## a-InGaZnO₄ model prepared by cooling at 270 K/ps, In atom (bonded to 6 O; 2.08 Å from the defect) at an O vacancy holding one H (charge +1; as H on metal; the missing O was bonded to 1 In, 1 Ga and 2 Zn; nearest metals Ga at 1.9 Å, Zn at 2.0 Å, In at 2.1 Å, Zn at 2.6 Å and Ga at 3.5 Å)
HSE06 on r²SCAN geometries results
remark: such values missed their lab check, which had only other elements; a learned potential made the glass
¹¹⁵In nuclear quadrupole coupling constant (C_Q): 285 MHz